Computed values

tetragonal FeCoPt₆ (P4/mmm, No. 123) by r²SCAN => electronic density of states at the Fermi level N(E_F) 0.82 per eV per atom
monoclinic BaPtSi₄ (C2/m, No. 12) by r²SCAN => electronic density of states at the Fermi level N(E_F) 0.17 per eV per atom